Simulation summary

At the r2SCAN0 level, C14H8O2 (P21/c) (at 1.5 GPa) shows a calculated smallest direct gap of 4.236 eV. According to MACE-MPA-0 (machine-learned potential), Ca₂MgO₃ (Immm, orthorhombic) has a formation energy of -2.92 eV/atom. According to GFN1-xTB (tight binding), Pb4ZnSeTe4 (I4/mmm) has an elastic constant C44 of 12.39 GPa, a Poisson's ratio (Hill average) of 0.327, a longitudinal speed of sound in a polycrystal of 3.820 km/s, a transverse speed of sound in a polycrystal of 1.937 km/s and an elastic Debye temperature of 210.7 K. At the TASK level, Mn3FeB3C (Pm) (+0.8% biaxial strain in the (001) plane) shows a net magnetic moment of 1.20 μB/atom. According to DFT-r2SCAN, MgZr2Mo (P4/mmm) (+1.5% uniaxial strain along [001]) has a volume of 20.8 Å³/atom. According to DD-RSH-CAM, Sr2AlTaO6 (P4/mmm) (P4/mmm order with 33% unlike pairs) has a calculated band gap of 3.57 eV. At the rev-vdW-DF2 level, Pb₂SBr₂ (R3̄m, rhombohedral) shows a bulk modulus of 23 GPa. At the DFT-r2SCAN level, FeMn3Ni3 (R3m) (-1.6% uniaxial strain along [0001]) shows a volume of 10.3 Å³/atom. According to N12-SX, Pt₃S₃Se₂Te (P3m1, trigonal) has a calculated band gap of 0.00 eV. At the DFT-r2SCAN level, Cu2ZnSiS4 (Pc) (-4.5% biaxial strain in the (001) plane) shows an energy relative to the unstrained cell of 36.66 meV/atom and a mean in-plane stress, positive in tension of -7.030 GPa. At the PBEsol+DMFT level, Mn₄Fe₃Ni (Fmmm, orthorhombic) shows a largest lasting moment of a d shell in the paramagnet of 1.859 μB and a largest instantaneous moment of a d shell of 2.640 μB. At the DFT-r2SCAN level, ZrNbIr10 (C2/m) shows a bulk modulus of 325 GPa.